Simulation summary

outward nitrogen transport at the TiSi2(111) surface (C54 phase, Si termination), axes a < b < c, 1.5 N atoms/nm², from its most stable site 2.15 to 4.3 Å deep to that up to 2.15 Å deep | RPBE on rescaled rev-vdW-DF2 geometries (remark: not checked against measurements; the clean surface is partly reconstructed; not the effective barrier, as the route passes a lower minimum that would trap the atom) | saddle-point energy relative to the initial site, ZPE not included 0.46 eV
outward diffusion of Cl at the Si-terminated tetragonal MoSi2(112) surface, 1.2 Cl atoms/nm², from its most stable site 2.15 to 4.3 Å deep to that up to 2.15 Å deep | rev-vdW-DF2 (remark: not checked against measurements; metastable, as a structure with a displaced host atom lies over 1 eV lower; the saddle leads to a state with a displaced host atom; not the effective barrier, as the route passes a lower minimum that would trap the atom) | saddle-point energy relative to the initial site, ZPE not included 0.31 eV